the hcp Ru(0001) / 3.5 Si atoms per nm² / hcp Ru(0001) junction, listed from the bottom up, close-packed rows parallel
functional: r2SCAN meta-GGA
remark: an idealized interface
net Bader charge per area of the Si: 1.2 e/nm²

junction of two bcc Mo(110) electrodes separated by Si at 3.6 atoms per nm², listed from the bottom up, close-packed rows parallel
functional: r2SCAN meta-GGA
remark: an idealized interface
net Bader charge per area of the Si: -2.0 e/nm²